First-principles data

Calculations on VBr2 [P-3m1, #164] with HSE06+D3 yield a magnetization M of 0.0 Bohr magnetons per atom.
With HSE06, we obtain for Na3ReO5 [P3121] a magnetization M of 0.0 Bohr magnetons per atom.
Calculations on Ru2Rb3F9 [R3m, #160] with r2SCAN+rVV10 yield a magnetization M of 0.0 Bohr magnetons per atom.
With r2SCAN+U+rVV10, we obtain for ThCoI6 [R3, #146] a magnetization M of 0.0 Bohr magnetons per atom.
Calculations on CuAg2F6 [P2_1/c, #14] with r2SCAN yield a magnetization M of 0.0 Bohr magnetons per atom.
With r2SCAN, we obtain for MnLi3H5 [P4/mbm, #127] a magnetization M of 0.0 Bohr magnetons per atom.
Calculations on Hf4K2O9 [R-3m, #166] with r2SCAN yield a magnetization M of 0.0 Bohr magnetons per atom.
With r2SCAN+U+rVV10, we obtain for CoY7I12 [R-3, #148] (remark: the magnetic order is undecided) a magnetization M of 0.0 Bohr magnetons per atom.